HSE06 on r²SCAN geometries gives an O atom (bonded to 2 Ga and 1 Zn; 2.61 Å from the defect) at an O vacancy holding one H (charge +1; as H on metal; the missing O was bonded to 1 Ga and 3 Zn; nearest metals Zn at 2.0 Å, Zn at 2.0 Å, Ga at 2.1 Å, Zn at 2.1 Å and Ga at 3.2 Å) in non-crystalline Ga-Zn oxide of metal composition Ga:Zn = 1:1 (remark: such values missed their lab check; a learned potential made the glass) a ¹⁷O NMR quadrupolar coupling parameter C_Q of 5.83 MHz.
r²SCAN predicts that an O atom (neighbours Ga at 1.81 Å (which has 4 O), In at 2.10 Å (6 O), In at 2.27 Å (5 O); 3.37 Å from the defect) at an O vacancy (charge 0; the missing O was bonded to 4 In; nearest metals In at 1.8 Å, In at 1.9 Å, In at 1.9 Å, In at 3.6 Å and In at 3.7 Å) in non-crystalline In–Ga–Zn oxide with [In]:[Ga]:[Zn] = 5:1:3 (remark: such values missed their lab check; a learned potential made the glass) has a ¹⁷O NMR quadrupolar coupling parameter C_Q of 5.65 MHz and an asymmetry parameter η of the electric field gradient tensor of 0.58.
LAK on r²SCAN geometries predicts that an O atom (bonded to 2 In and 1 Ga; 3.76 Å from the defect) at interstitial H (charge +1; as a hydroxyl; nearest metals In at 2.5 Å, In at 2.5 Å, In at 2.6 Å, In at 3.1 Å and Ga at 3.3 Å) in amorphous In-Ga-Zn oxide (In:Ga:Zn = 3:2:1) (remark: such values missed their lab check; a learned potential made the glass) has a ¹⁷O NMR quadrupolar coupling parameter C_Q of 4.06 MHz.
HSE06 on r²SCAN geometries predicts that an O atom (of a hydroxyl; neighbours Zn at 2.05 Å (which has 4 O), In at 2.18 Å (6 O), In at 2.22 Å (5 O); H at 1.020 Å; 1.02 Å from the defect) at interstitial H (charge +1; as a hydroxyl; nearest metals Zn at 2.2 Å, In at 2.5 Å, Zn at 2.5 Å, In at 2.5 Å and In at 2.6 Å) in non-crystalline In–Ga–Zn oxide with [In]:[Ga]:[Zn] = 5:1:6 (remark: such values missed their lab check; a learned potential made the glass) has a ¹⁷O NMR quadrupolar coupling parameter C_Q of -3.18 MHz and an asymmetry parameter η of the electric field gradient tensor of 0.48.
LAK on r²SCAN geometries predicts that an O atom (bonded to 2 In and 1 Ga; 3.25 Å from the defect) at interstitial H (charge -1; as a hydroxyl; nearest metals In at 2.6 Å, In at 2.7 Å, Ga at 2.7 Å, In at 2.8 Å and In at 3.0 Å) in amorphous In-Ga-Zn oxide (In:Ga:Zn = 2:1:2) (remark: such values missed their lab check; a learned potential made the glass; it may ionize in a larger cell; metals trap two of the electrons, and in HSE06 such forms are almost never as stable as charge +1; includes a lasting rearrangement of the glass) has a ¹⁷O NMR quadrupolar coupling parameter C_Q of -4.10 MHz.
HSE06 on r²SCAN geometries gives an O atom (bonded to 3 In and 1 Ga at 1.96 to 2.26 Å) in amorphous InGaZnO4 (cooled at 3 K/ps) (defect-free, quenched sample 6) (remark: such values missed their lab check; a learned potential made the glass) a ¹⁷O NMR quadrupolar coupling parameter C_Q of 3.60 MHz.
r²SCAN gives an O atom (bonded to 2 In, 1 Ga and 1 Zn; 2.38 Å from the defect) at an O vacancy with one H 2.8 Å away (charge -1; as H on metal; the missing O was bonded to 3 In; the metals nearest to the vacant site are In at 1.6 Å, In at 1.8 Å, In at 2.3 Å, In at 3.2 Å and Ga at 3.6 Å) in non-crystalline In–Ga–Zn oxide with [In]:[Ga]:[Zn] = 3:1:1 (remark: such values missed their lab check; a learned potential made the glass; it may ionize in a larger cell; metals trap two of the electrons, and in HSE06 such forms are almost never as stable as charge +1) a ¹⁷O NMR quadrupolar coupling parameter C_Q of -2.54 MHz and an asymmetry parameter η of the electric field gradient tensor of 0.54.
r²SCAN predicts that an O atom (bonded to 4 In; 3.70 Å from the defect) at interstitial H (charge -1; as a hydroxyl; nearest metals In at 2.5 Å, In at 2.6 Å, In at 2.6 Å, In at 2.7 Å and In at 3.0 Å) in In₂O₃ in the amorphous state (remark: such values missed their lab check; a learned potential made the glass; it may ionize in a larger cell; metals trap two of the electrons, and in HSE06 such forms are almost never as stable as charge +1; includes a lasting rearrangement of the glass) has a ¹⁷O NMR quadrupolar coupling parameter C_Q of 2.93 MHz and an asymmetry parameter η of the electric field gradient tensor of 0.12.
r²SCAN gives an O atom (bonded to 3 In and 1 Ga; 3.49 Å from the defect) at an O vacancy holding one H (charge +1; as H on metal; the missing O was bonded to 1 In and 2 Ga; nearest metals Ga at 1.8 Å, Ga at 2.0 Å, In at 2.6 Å, In at 3.3 Å and In at 3.3 Å) in non-crystalline In-Ga oxide of metal composition In:Ga = 2:1 (remark: such values missed their lab check; a learned potential made the glass) a ¹⁷O NMR quadrupolar coupling parameter C_Q of -3.67 MHz and an asymmetry parameter η of the electric field gradient tensor of 0.44.
HSE06 on r²SCAN geometries predicts that an O atom (bonded to 3 In at 2.03 to 2.16 Å) in amorphous In-Ga oxide (In:Ga = 3:1) (defect-free, quenched sample 7) (remark: such values missed their lab check; a learned potential made the glass) has a ¹⁷O NMR quadrupolar coupling parameter C_Q of 6.57 MHz.
r²SCAN gives an O atom (bonded to 4 In; 3.63 Å from the defect) at an O vacancy holding two H (charge +2; as one H on metal and a hydroxyl; the missing O was bonded to 4 In; nearest metals In at 1.9 Å, In at 2.4 Å, In at 2.5 Å, In at 2.9 Å and Zn at 3.5 Å) in amorphous In-Zn oxide (In:Zn = 2:1) (remark: such values missed their lab check; a learned potential made the glass) a ¹⁷O NMR quadrupolar coupling parameter C_Q of -2.35 MHz and an asymmetry parameter η of the electric field gradient tensor of 0.51.
HSE06 on r²SCAN geometries gives an O atom (bonded to 2 In and 1 Ga; 3.76 Å from the defect) at an O vacancy (charge 0; the missing O was bonded to 2 In and 2 Ga; nearest metals Ga at 1.5 Å, In at 1.8 Å, In at 2.2 Å, Ga at 2.5 Å and Ga at 3.7 Å) in non-crystalline In-Ga oxide of metal composition In:Ga = 1:2 (remark: such values missed their lab check; a learned potential made the glass) a ¹⁷O NMR quadrupolar coupling parameter C_Q of 6.24 MHz.
LAK on r²SCAN geometries predicts that an O atom (bonded to 1 In and 3 Zn; 2.70 Å from the defect) at an O vacancy with one H 3.6 Å away (charge -1; as H on metal; the missing O was bonded to 1 Ga and 3 Zn; the metals nearest to the vacant site are Zn at 1.2 Å, Ga at 1.6 Å, Zn at 2.4 Å, Ga at 3.0 Å and Ga at 3.5 Å) in non-crystalline In–Ga–Zn oxide with [In]:[Ga]:[Zn] = 1:3:2 (remark: such values missed their lab check; a learned potential made the glass; metals trap two of the electrons, and in HSE06 such forms are almost never as stable as charge +1) has a ¹⁷O NMR quadrupolar coupling parameter C_Q of -1.69 MHz.
HSE06 on r²SCAN geometries predicts that an O atom (bonded to 4 In; 3.29 Å from the defect) at an O vacancy with one H 3.6 Å away (charge -1; as H on metal; the missing O was bonded to 3 In and 1 Zn; the metals nearest to the vacant site are In at 1.7 Å, In at 2.0 Å, In at 2.3 Å, In at 3.5 Å and In at 3.9 Å) in amorphous In-Ga-Zn oxide (In:Ga:Zn = 10:1:1) (remark: such values missed their lab check; a learned potential made the glass; it may ionize in a larger cell; metals trap two of the electrons, and in HSE06 such forms are almost never as stable as charge +1) has a ¹⁷O NMR quadrupolar coupling parameter C_Q of -2.57 MHz.
r²SCAN predicts that an O atom (bonded to 3 In and 1 Zn; 2.71 Å from the defect) at an O vacancy with one H 2.3 Å away (charge -1; as H on metal; the missing O was bonded to 1 In, 1 Ga and 1 Zn; the metals nearest to the vacant site are Ga at 1.6 Å, In at 1.8 Å, Zn at 2.6 Å, Zn at 2.9 Å and Ga at 3.4 Å) in amorphous In-Ga-Zn oxide (In:Ga:Zn = 2:1:1) (remark: such values missed their lab check; a learned potential made the glass; metals trap two of the electrons, and in HSE06 such forms are almost never as stable as charge +1) has a ¹⁷O NMR quadrupolar coupling parameter C_Q of 1.15 MHz and an asymmetry parameter η of the electric field gradient tensor of 0.42.
HSE06 on r²SCAN geometries predicts that an O atom (bonded to 1 Ga and 3 Zn; 3.90 Å from the defect) at interstitial H (charge +1; as a hydroxyl; nearest metals Zn at 2.3 Å, Zn at 2.4 Å, Ga at 2.6 Å, Zn at 2.7 Å and Zn at 3.1 Å) in non-crystalline Ga-Zn oxide of metal composition Ga:Zn = 1:2 (remark: such values missed their lab check; a learned potential made the glass; includes a lasting rearrangement of the glass; the sign means little, as η is near 1) has a ¹⁷O NMR quadrupolar coupling parameter C_Q of -3.16 MHz.
HSE06 on r²SCAN geometries predicts that an O atom (neighbours Ga at 1.78 Å (which has 4 O), Ga at 1.83 Å (6 O); 3.28 Å from the defect) at an O vacancy holding one H (charge +1; as H on metal; the missing O was bonded to 3 Ga; nearest metals Ga at 1.6 Å, Ga at 1.9 Å, Ga at 3.0 Å, Ga at 3.2 Å and Ga at 3.6 Å) in amorphous Ga-Zn oxide (Ga:Zn = 5:1) (remark: such values missed their lab check; a learned potential made the glass; includes a lasting rearrangement of the glass; the sign means little, as η is near 1) has a ¹⁷O NMR quadrupolar coupling parameter C_Q of -4.46 MHz and an asymmetry parameter η of the electric field gradient tensor of 0.92.
HSE06 on r²SCAN geometries gives an O atom (neighbours Zn at 1.96 Å (which has 4 O), Ga at 2.03 Å (5 O), In at 2.11 Å (6 O), In at 2.29 Å (5 O); 2.42 Å from the defect) at interstitial H (charge -1; as H on metal; nearest metals Ga at 1.7 Å, Zn at 2.2 Å, In at 2.2 Å, Zn at 2.8 Å and In at 3.1 Å) in non-crystalline In–Ga–Zn oxide with [In]:[Ga]:[Zn] = 1:1:2 (remark: such values missed their lab check; a learned potential made the glass; usually not the lowest form at this charge; the sign means little, as η is near 1) a ¹⁷O NMR quadrupolar coupling parameter C_Q of -1.43 MHz and an asymmetry parameter η of the electric field gradient tensor of 0.95.
r²SCAN predicts that an O atom (bonded to 1 In, 1 Ga and 1 Zn at 1.83 to 2.06 Å) in non-crystalline In–Ga–Zn oxide with [In]:[Ga]:[Zn] = 1:3:6 (quenched, defect-free, sample ID 8) (remark: such values missed their lab check; a learned potential made the glass) has a ¹⁷O NMR quadrupolar coupling parameter C_Q of 4.36 MHz and an asymmetry parameter η of the electric field gradient tensor of 0.27.
LAK on r²SCAN geometries gives an O atom (bonded to 2 In, 1 Ga and 1 Zn; 3.68 Å from the defect) at interstitial H (charge +1; as a hydroxyl; nearest metals Zn at 2.3 Å, Zn at 2.5 Å, Zn at 2.8 Å, Ga at 3.1 Å and Zn at 3.1 Å) in non-crystalline In–Ga–Zn oxide with [In]:[Ga]:[Zn] = 3:1:2 (remark: such values missed their lab check; a learned potential made the glass) a ¹⁷O NMR quadrupolar coupling parameter C_Q of -2.62 MHz.
LAK on r²SCAN geometries predicts that an O atom (bonded to 2 In and 2 Zn; 2.50 Å from the defect) at an O vacancy holding two H (charge +2; as one H on metal and a hydroxyl; the missing O was bonded to 4 In; nearest metals In at 2.2 Å, In at 2.2 Å, In at 2.5 Å, Zn at 3.0 Å and In at 3.1 Å) in non-crystalline In–Ga–Zn oxide with [In]:[Ga]:[Zn] = 2:1:3 (remark: such values missed their lab check; a learned potential made the glass; includes a lasting rearrangement of the glass) has a ¹⁷O NMR quadrupolar coupling parameter C_Q of -2.08 MHz.
HSE06 on r²SCAN geometries gives an O atom (bonded to 4 In; 3.52 Å from the defect) at an O vacancy holding one H (charge +1; as H on metal; the missing O was bonded to 3 In; nearest metals In at 2.1 Å, In at 2.3 Å, In at 2.4 Å, Zn at 3.1 Å and In at 3.8 Å) in non-crystalline In-Zn oxide of metal composition In:Zn = 5:1 (remark: such values missed their lab check; a learned potential made the glass) a ¹⁷O NMR quadrupolar coupling parameter C_Q of 3.22 MHz.
HSE06 on r²SCAN geometries predicts that an O atom (bonded to 1 Ga and 3 Zn; 3.64 Å from the defect) at interstitial H (charge +1; as a hydroxyl; nearest metals Ga at 2.5 Å, Zn at 2.6 Å, Zn at 2.9 Å, Zn at 2.9 Å and Zn at 3.0 Å) in non-crystalline Ga-Zn oxide of metal composition Ga:Zn = 1:5 (remark: such values missed their lab check; a learned potential made the glass) has a ¹⁷O NMR quadrupolar coupling parameter C_Q of 5.46 MHz.
LAK on r²SCAN geometries gives an O atom (bonded to 3 In and 1 Zn; 2.92 Å from the defect) at an O vacancy holding one H (charge +1; as H on metal; the missing O was bonded to 2 In and 2 Zn; nearest metals Zn at 1.9 Å, In at 2.1 Å, In at 2.2 Å, Zn at 2.3 Å and Zn at 3.0 Å) in non-crystalline In-Zn oxide of metal composition In:Zn = 1:1 (remark: such values missed their lab check; a learned potential made the glass) a ¹⁷O NMR quadrupolar coupling parameter C_Q of -1.63 MHz.
r²SCAN predicts that an O atom (bonded to 2 Ga and 1 Zn at 1.86 to 2.08 Å) in non-crystalline In–Ga–Zn oxide with [In]:[Ga]:[Zn] = 1:4:1 (quenched, defect-free, sample ID 3) (remark: such values missed their lab check; a learned potential made the glass) has a ¹⁷O NMR quadrupolar coupling parameter C_Q of 4.82 MHz and an asymmetry parameter η of the electric field gradient tensor of 0.66.
r²SCAN gives an O atom (bonded to 2 In, 1 Ga and 1 Zn; 3.10 Å from the defect) at an O vacancy (charge +2; the missing O was bonded to 2 In and 2 Zn; nearest metals Zn at 2.2 Å, Zn at 2.2 Å, Ga at 2.7 Å, In at 2.8 Å and In at 2.9 Å) in non-crystalline In–Ga–Zn oxide with [In]:[Ga]:[Zn] = 1:1:4 (remark: such values missed their lab check; a learned potential made the glass) a ¹⁷O NMR quadrupolar coupling parameter C_Q of 2.18 MHz and an asymmetry parameter η of the electric field gradient tensor of 0.30.
HSE06 on r²SCAN geometries predicts that an O atom (bonded to 2 In and 2 Ga; 2.85 Å from the defect) at an O vacancy (charge 0; the missing O was bonded to 3 In and 1 Ga; nearest metals Ga at 1.5 Å, In at 2.0 Å, In at 2.4 Å, In at 2.5 Å and Ga at 3.5 Å) in amorphous In-Ga oxide (In:Ga = 1:1) (remark: such values missed their lab check; a learned potential made the glass) has a ¹⁷O NMR quadrupolar coupling parameter C_Q of -3.24 MHz.
HSE06 on r²SCAN geometries gives an O atom (bonded to 1 In and 2 Ga at 1.86 to 2.08 Å) in amorphous In-Ga-Zn oxide (In:Ga:Zn = 2:3:1) (defect-free, quenched sample 3) (remark: such values missed their lab check; a learned potential made the glass) a ¹⁷O NMR quadrupolar coupling parameter C_Q of 4.56 MHz.
HSE06 on r²SCAN geometries predicts that an O atom (bonded to 1 Ga and 3 Zn; 3.03 Å from the defect) at an O vacancy (charge 0; the missing O was bonded to 2 Ga and 2 Zn; nearest metals Zn at 1.6 Å, Zn at 1.6 Å, Ga at 1.9 Å, Ga at 2.5 Å and Ga at 3.5 Å) in non-crystalline Ga-Zn oxide of metal composition Ga:Zn = 2:1 (remark: such values missed their lab check; a learned potential made the glass) has a ¹⁷O NMR quadrupolar coupling parameter C_Q of -1.57 MHz.
HSE06 on r²SCAN geometries gives an O atom (bonded to 1 In and 2 Ga; 3.69 Å from the defect) at an O vacancy holding one H (charge -1; as H on metal; the missing O was bonded to 1 In and 2 Ga; nearest metals Ga at 1.8 Å, In at 2.1 Å, Ga at 2.1 Å, Ga at 3.4 Å and Ga at 3.6 Å) in non-crystalline In-Ga oxide of metal composition In:Ga = 1:5 (remark: such values missed their lab check; a learned potential made the glass; metals trap two of the electrons, and in HSE06 such forms are almost never as stable as charge +1) a ¹⁷O NMR quadrupolar coupling parameter C_Q of 4.98 MHz.
r²SCAN gives an O atom (bonded to 1 In and 4 Zn; 3.24 Å from the defect) at an O vacancy with one H 2.4 Å away (charge -1; as H on metal; the missing O was bonded to 1 In and 3 Zn; the metals nearest to the vacant site are In at 1.7 Å, Zn at 1.8 Å, Zn at 2.0 Å, Zn at 2.3 Å and In at 3.3 Å) in non-crystalline In-Zn oxide of metal composition In:Zn = 1:3 (remark: such values missed their lab check; a learned potential made the glass; it may ionize in a larger cell; metals trap two of the electrons, and in HSE06 such forms are almost never as stable as charge +1) a ¹⁷O NMR quadrupolar coupling parameter C_Q of 2.43 MHz and an asymmetry parameter η of the electric field gradient tensor of 0.21.
r²SCAN predicts that an O atom (bonded to 2 In and 1 Zn; 2.96 Å from the defect) at an O vacancy holding one H (charge -1; as H on metal; the missing O was bonded to 2 In and 2 Zn; nearest metals Zn at 1.8 Å, In at 2.3 Å, In at 2.4 Å, Zn at 2.7 Å and Zn at 3.6 Å) in non-crystalline In-Zn oxide of metal composition In:Zn = 1:5 (remark: such values missed their lab check; a learned potential made the glass; it may ionize in a larger cell; metals trap two of the electrons, and in HSE06 such forms are almost never as stable as charge +1) has a ¹⁷O NMR quadrupolar coupling parameter C_Q of 4.89 MHz and an asymmetry parameter η of the electric field gradient tensor of 0.44.